DFT results

According to r²SCAN+U, Zn$_{2}$MnTa$_{2}$O$_{8}$ (No. 15) has a frequency-pressure slope of the highest phonon mode of 3.1 cm-1/GPa, a Grüneisen parameter of the highest-frequency mode of 0.53, a minimum phonon Gruneisen parameter with a low-frequency cutoff of 50 cm-1 of -0.27 and a bulk modulus B of 143 GPa.